Cr2Cu2SbS6 (space group C2/m, #12) (FM configuration) was studied in DFT (LDA), where its net magnetic moment μ equals 0.5 Bohr magnetons per atom.
Pb2FeAsO6 (space group Fm-3m, #225) was studied in DFT (r2SCAN) (remark: not the ground state), where its net magnetic moment μ equals 0.5 Bohr magnetons per atom.